r2SCAN+U shifted to the HSE06 gap predicts that Cs3Li2UBr9 [P-3m1] has a long-wavelength refractive index of 1.75, an ε<sub>inf</sub> of 3.05, a n at 589 nm of 1.78, a long-wavelength refractive-index anisotropy of 0.002, a birefringence (λ = 589 nm) of 0.003 and an Abbe number (ν<sub>d</sub>) of 28. r2SCAN+rVV10 shifted to the HSE06 gap gives Sr<sub>3</sub>ScAs<sub>3</sub> [Cmce, #64] a theoretical absorption onset relative to the band gap of 0.19 eV, a lowest photon energy with direct absorption coefficient α<sub>dir</sub> ≥ 10 μm⁻¹ of 2.57 eV, an optical absorption coefficient for vertical transitions at a wavelength of 589 nm of 0.75 per μm and a theoretical maximum power conversion efficiency of a 0.5 μm thick solar cell from direct absorption of 18.7 %.